BiSbTe3 [P2/m, No. 10], Au_Bi, ordered alloy / HSE06 (remark: this charge state isn't settled) / distance from the Au atom to its nearest neighbour, Te (charge -2) 2.66 Å / displacement of the Au atom from the lattice site (charge -2) 1.28 Å
tellurobismuthite (Bi2Te3), Au_i / DD-RSH-CAM / distance from the Au atom to its nearest neighbour, Te (charge +1) 2.62 Å / distance from the Au atom to its nearest neighbour, Bi (charge -1) 2.71 Å